Computed values

LAK on r²SCAN geometries gives a Zn atom (bonded to 4 O at 1.89 to 2.12 Å) in amorphous InGaZnO4 of low density (4.75 g/cm³) (defect-free, quenched sample 1) (remark: such values missed their lab check; a learned potential made the glass) a quadrupole coupling C_Q of ⁶⁷Zn of 24.5 MHz.